First-principles data

With LAK, we obtain for a neutral V_Hf center in TiZrHf₂O₈ (space group P4̄2m) (relative to the pure elements, supercell of 24 atoms) (remark: doubtful: it includes the strain energy of another functional's geometry) an E_form of 17.88 eV.

With r2SCAN, we obtain for Hf₂BTe (space group R3̄m) a density of states N(E) averaged over approximately EF ± 0.4 eV of 0.367 states/eV per atom.

With r2SCAN, we obtain for an As_Si center in palladium silicide (Pd₂Si) (space group Fm3̄m) (substitution level 1/8) a lattice constant a of 5.716 Å, a doped-site bond distance d_avg, averaged over the 8 nearest neighbours of 2.524 Å and a relative change in volume per atom of 1.293 %.

With PBEsol, we obtain for the (100) surface of Np2Ni2In (space group P4/mbm) (10.5 Å film) (remark: not the ground state) a density of states N(E) averaged over approximately EF ± 0.2 eV of 3.083 states/eV per atom, a DOS spin polarization near EF of 78.10 % and a max. atomic spin moment ms of 3.510 μB.

With PBEsol, we obtain for a (110)-oriented surface of AlFe₂Mo (space group Fm3̄m) (10.2 Å thick) (remark: not the ground state) a density of states N(E) averaged over approximately EF ± 0.2 eV of 0.744 states/eV per atom, a DOS spin polarization near EF of -21.53 % and a max. atomic spin moment ms of 0.725 μB.

Calculations on Mg₂CaBaP₂H₂ (space group Imma) with PBEsol (remark: doubtful) yield a CBM effective mass of 0.45 mₑ.

Calculations on Br substituting for S (site 1 of 2) in a sheet of ZrTiSnS6 (1 in 24) with r2SCAN yield a work function Φ of 5.83 eV.

Calculations on a (010)-oriented surface of Ca₆O₅F (space group C2/m) (15.2 Å thick) with HISS yield a work function Φ of 3.06 eV.